- ZrO2(-111) (monoclinic, clean surface), band of the antisymmetric deformation of CH3 bonded to N (mixed with the umbrella of CH3 bonded to N; the higher in wavenumber of 2 such; 2 modes per cell) at the reacting site after the step SiMe3(NMe2) → SiMe3* + NMe2*, slab model with a cell area of 1.3 nm²: r2SCAN+rVV10 (remark: such values missed their lab check in r2SCAN+rVV10; the product may have lower forms) lowest harmonic frequency in the band 1509 cm-1, harmonic vibrational frequency of the band's highest mode 1543 cm-1, harmonic wavenumber for polarization perpendicular to the surface 1534 cm-1, IR frequency in the harmonic approximation, with the E-field along the surface 1528 cm-1
- OH/H-terminated Ge(100)-(2×1) (one of each per dimer, all OH on the same side of the dimer row), band of the Ge-O stretch of OH bonded to Ge (3 modes per cell) at the reacting site after the step O-H* + SiMe3(NMe2) → O-SiMe3* + HNMe2, slab model with a cell area of 1.3 nm²: r2SCAN+rVV10 (remark: the product may have lower forms) lowest harmonic frequency in the band 639 cm-1, harmonic vibrational frequency of the band's highest mode 659 cm-1, harmonic wavenumber for polarization perpendicular to the surface 658 cm-1, IR frequency in the harmonic approximation, with the E-field along the surface 653 cm-1
- hydroxylated α-Al2O3(0001), with 15.3 bridging OH per nm², band of the bend of OH bonded to two Al and Hf (the higher in wavenumber of 2 such; 2 modes per cell) at the reacting site before the step O-H* + O-Hf(OH)3* → (O)2Hf(OH)2* + H2O (earlier: HfCl4 binds at O-H and loses Cl as HCl, then H2O replaces the grafted group's Cl with OH, releasing HCl (three times)), 1.4 nm² cell: r2SCAN+rVV10 (remark: such values missed their lab check in r2SCAN+rVV10) lowest harmonic frequency in the band 1066 cm-1, harmonic vibrational frequency of the band's highest mode 1091 cm-1
- (0001)-oriented β-Si3N4 with 6.0 NH2 and 6.0 NH surface species per nm², band of the rock of CH3 bonded to N (mixed with the rock of CH3 bonded to C; the higher in wavenumber of 2 such; 2 modes per cell) at the reacting site before the step N-Hf(NH2)(NEtMe)2* + NH3 → N-Hf(NH2)2(NEtMe)* + HNEtMe (earlier: Hf(NEtMe)4 binds at N-H and loses NEtMe as HNEtMe, then NH3 replaces the grafted group's NEtMe with NH2, releasing HNEtMe), slab model with a cell area of 1.5 nm²: r2SCAN+rVV10 (remark: such values missed their lab check in r2SCAN+rVV10) lowest harmonic frequency in the band 1229 cm-1, harmonic vibrational frequency of the band's highest mode 1237 cm-1
- α-cristobalite SiO2(101) surface with 4.9 single silanol groups per nm², band of the symmetric C-H stretch of CH3 bonded to N (4 modes per cell) at the reacting site after the step Hf-O-H* + SiH(NMe2)3 → Hf-O-SiH(NMe2)2* + HNMe2 (earlier: HfCl4 binds at O-H and loses Cl as HCl, then H2O replaces the grafted group's Cl with OH, releasing HCl (three times)), slab model with a cell area of 1.6 nm²: r2SCAN+rVV10 (remark: such values missed their lab check in r2SCAN+rVV10; the product may have lower forms) lowest harmonic frequency in the band 2960 cm-1, harmonic vibrational frequency of the band's highest mode 2984 cm-1
- otherwise uncovered (001) face of silicon in its 2×1 reconstruction, band of the bend of SnH bonded to three Si (2 modes per cell) at the reacting site before the step H* + H* → H2(g) (at the two atoms of one dimer (Si-H and Sn-H)), slab model with a cell area of 2.4 nm²: r2SCAN+rVV10 lowest harmonic frequency in the band 452 cm-1, harmonic vibrational frequency of the band's highest mode 463 cm-1
- bare Mo(110), band of the skeletal bend at C bonded to three C and Ru (the 2nd highest in wavenumber of 3 such; 2 modes per cell) at the reacting site after the step Ru(dmbd)(CO)3 → Ru(dmbd)(CO)2* + CO* (dmbd = 2,3-dimethylbutadiene), 1.1 nm² cell: r2SCAN+rVV10 (remark: such values missed their lab check in r2SCAN+rVV10; the product may have lower forms) lowest harmonic frequency in the band 490 cm-1, harmonic vibrational frequency of the band's highest mode 497 cm-1
- Si0.5Ge0.5(100), dimers OH-terminated on Si and H-terminated on Ge, alternating sides along the row, band of the antisymmetric deformation of CH3 bonded to Si (6 modes per cell) at the reacting site after the step O-H* + SiMe3(NMe2) → O-SiMe3* + HNMe2, slab model with a cell area of 1.2 nm²: r2SCAN+rVV10 (remark: one random arrangement of the alloy; the product may have lower forms) lowest harmonic frequency in the band 1429 cm-1, harmonic vibrational frequency of the band's highest mode 1454 cm-1
- adsorbate-free Rh(111), band of the antisymmetric Rh-C stretch of C bonded to O and three Rh (mixed with the skeletal bend at C bonded to O and three Rh; skeletal bend at Rh bonded to C and 9 Rh; 2 modes per cell) at the reacting site after the step CoCp(CO)2 → Co(C5H5)(CO)* + CO*, slab model with a cell area of 1.0 nm²: r2SCAN+rVV10 (remark: such values missed their lab check in r2SCAN+rVV10; the product may have lower forms) lowest harmonic frequency in the band 309 cm-1, harmonic vibrational frequency of the band's highest mode 325 cm-1
- adsorbate-free Ru(0001), band of the bend of CH bonded to two C and two Ru (the 3rd highest in wavenumber of 3 such; 2 modes per cell) at the reacting site after the step RuCp2 → C10H9Ru* + H* (RuCp2 dissociates at a C-H bond of a ring), slab model with a cell area of 1.0 nm²: r2SCAN+rVV10 (remark: such values missed their lab check in r2SCAN+rVV10; the product may have lower forms) lowest harmonic frequency in the band 736 cm-1, harmonic vibrational frequency of the band's highest mode 751 cm-1